| Formula | Symmetry | System | Functional | Average H–Y bond length over 4 bonds to the defect H [Å] |
|---|---|---|---|---|
| cubic yttrium(III) oxide | Ia-3 | Zr<sub>Y</sub>–H<sub>i</sub> center, charge 0, C1 symmetry | PBEsol at r2SCAN's lattice | 2.316 |